Simulation summary

ruthenium [P6₃/mmc, no. 194], pair of substitutional silicon (replacing ruthenium) and interstitial hydrogen atoms, 96-site cell, d_pair = 2.14 Å, 4 host neighbors in common, CN(H–Ru) = 5 / DFT (r2SCAN) / d_min(H-Ru) 1.85 angstrom